Simulation summary

monoclinic AsClI2Zn3 (space group #6) by PET-OMAD-S+D3(BJ) (machine-learned potential) => bulk elastic modulus 34 GPa
Cs3K2LiSb2 (space group R-3m) by DFT (PBEsol) => bulk elastic modulus 13 GPa
Mo$_{3}$Co$_{3}$Al$_{2}$ (space group R32) by EAM (force field) => bulk elastic modulus 139 GPa
CaLaSe$_{2}$ (space group P4/mmm) by DFT-LDA => bulk elastic modulus 70 GPa